Calculated properties

Formula & Space group & Case & Method & Remark & E$_{form}$ [eV/atom] \\
\hline
tetragonal Ba$_3$LaCu$_4$ & P4/mmm & - & DFT (PBEsol) & - & 0.05 \\
LuHBrI & P3m1 & - & r2SCAN+D3(BJ) & - & -1.64 \\
tetragonal AuNiP & P4/nmm & - & DFT (PBEsol) & - & -0.13 \\
Sr6Al2O & Fm-3m & - & DFT (PBEsol) & - & -0.62 \\
orthorhombic Y$_2$Co$_3$RhB$_4$C$_2$ & C222 & - & MACE-MPA-0 (machine-learned potential) & - & -0.50 \\
trigonal Sc$_2$AuGa$_3$ & P3m1 & - & DFT (PBEsol) & - & -0.72 \\
CdCoSe2 & P-4m2 & - & r2SCAN+rVV10 & not the ground state & -0.24 \\
SrLa2Ag3Au3 & P-62m & - & WC & doubtful: it includes the strain energy of another functional's geometry & -0.49 \\
orthorhombic Cu$_2$SiTe$_3$ & Imm2 & - & MACE-MPA-0 (machine-learned potential) & - & -0.10 \\
triclinic KNa$_2$Au$_3$AsP & P1 & - & PET-OMat-S (machine-learned potential) & - & -0.46 \\
cubic Nb$_3$Pd & Pm$\bar{3}$n & - & DFT-LDA & doubtful: it includes the strain energy of another functional's geometry & -0.15 \\
trigonal Fr$_2$KI$_3$ & P$\bar{3}$m1 & P3m1 configuration, 17% heteroatomic pairs & r2SCAN meta-GGA & - & -1.82 \\
orthorhombic Nb$_2$InSn$_3$ & Fdd2 & - & rMS-RPBEl & doubtful: it includes the strain energy of another functional's geometry & -0.13 \\
tetragonal Gd$_4$BiSbN$_4$ & P4/mmm & - & HSE06 hybrid DFT & - & -0.72 \\
cubic Zr$_4$Rh$_4$Sb$_3$As & P$\bar{4}$3m & - & DFT-LDA & doubtful: it includes the strain energy of another functional's geometry & -1.03 \\
monoclinic In$_2$Al$_4$AsPSb$_4$ & Cm & - & PET-OMAD-S (machine-learned potential) & - & -0.13 \\